Formula, Symmetry, System, Method, Result
tetragonal Ti3W2Rh, I4/mmm, I4/mmm atomic arrangement with 67% mixed pairs, PBEsol, density of states within about 0.4 eV of the Fermi level 0.903 states/eV per atom; energy relative to the P4/mmm order 15.87 meV/atom
trigonal LiHf2Cl6, P-31m, -, HISS, density of states within about 0.2 eV of the Fermi level 0.538 states/eV per atom